{"formula": "InGa4As5", "sg": "Cm", "xc": "HSE06", "computed widest DOS gap near the Fermi level E_F [eV]": 0.979, "computed E_LUMO − E_HOMO [eV]": 0.979, "observed": "Ga0.8In0.2As (alloy, F-43m): band gap 1.13 eV (film, 300 K, direct; epitaxial single crystal on (100) GaAs, n = 1e17-1e18 cm-3, electroreflectance)"}
{"formula": "Si5GeSn4", "sg": "C2", "xc": "HSE06", "computed widest DOS gap near the Fermi level E_F [eV]": 0.530, "computed E_LUMO − E_HOMO [eV]": 0.530}